Calculated properties

reaction RhO(MeCp)* → RhO* + (MeCp)* on Rh(100) by harmonic transition-state theory on optB88-vdW//rev-vdW-DF2 (remark: the same calculation in rev-vdW-DF2 missed its lab check on barriers) → log10 of the reverse rate constant in s⁻¹ at 300 °C, per site at unit coverages 5.4
surface reaction HI(ads) → H(ads) + I(ads) on tetragonal WSi2(112) (Si-terminated, O precoverage 14.5 nm⁻²), 1.24 nm² cell by harmonic transition-state theory on RPBE//rev-vdW-DF2 (remark: the surface itself rearranges; the layer rearranges into a lower form than its reference; the layer has a lower arrangement that the search missed; the barrier may be too high, as the path starts above the reactants' lowest state; the layer rearranges into a higher form than its reference, and a lower one may exist; may include a further rebuilding of the surface) → log10 of the reverse rate constant in s⁻¹ at 300 °C, per site at unit coverages -11.3
Al(acac)Cl2* → AlCl2* + acac* on the Al-terminated NiAl(100) surface, acac: acetylacetonate by harmonic transition-state theory on rev-vdW-DF2 (remark: this method missed its lab check on barriers; DFT didn't follow the whole path) → log10 of the reverse rate constant in s⁻¹ at 300 °C, per site at unit coverages 9.4, log10 of the fraction of gas-phase collisions with the surface that lead to reaction at 300 °C 0.0
dissociation of adsorbed SiH2I2 into adsorbed SiHI2 and H on Si/Ti-terminated C54 TiSi2(131) (a < b < c setting) by harmonic transition-state theory on RPBE//rev-vdW-DF2 (remark: it probably has a faster way to split) → log10 of the reverse rate constant in s⁻¹ at 300 °C, per site at unit coverages 5.7, log10 of the fraction of gas-phase collisions with the surface that lead to reaction at 300 °C 0.0
reaction Ru(CH2CHCHCH2)(PhEt)* → Ru(CH2CHCHCH2)* + PhEt* on Ru(10-11), PhEt: ethylbenzene by harmonic transition-state theory on r2SCAN+rVV10//rev-vdW-DF2 (remark: the same calculation in rev-vdW-DF2 missed its lab check on barriers) → log10 of the reverse rate constant in s⁻¹ at 300 °C, per site at unit coverages 8.5
reaction SiF4* → SiF3* + F* on Si-terminated IrSi(011) (axes b < a < c) precovered with 5.1 Cl per nm², 1.57 nm² cell by harmonic transition-state theory on RPBE//rev-vdW-DF2 (remark: the layer rearranges into a higher form than its reference, and a lower one may exist) → log10 of the reverse rate constant in s⁻¹ at 300 °C, per site at unit coverages 2.1, log10 of the probability of reaction per impinging gas molecule at 300 °C, provided the layer does not block it -25.9
scission of surface-bound CHCC into surface-bound CH and C2 on the Si/Ti termination of Ti5Si3(0001) by harmonic transition-state theory on RPBE//rev-vdW-DF2 (remark: the program warned about an electronic state; an adsorbed atom has sunk below the surface) → log10 of the reverse rate constant in s⁻¹ at 300 °C, per site at unit coverages -11.3
the reaction SiH3CH3* → SiH2CH3* + H* on Ni/Si-terminated NiSi(111) precovered with 1.9 (Cp) per nm², 1.54 nm² cell by harmonic transition-state theory on rev-vdW-DF2 (remark: this method missed its lab check on clean surfaces' barriers) → log10 of the reverse rate constant in s⁻¹ at 300 °C, per site at unit coverages 0.2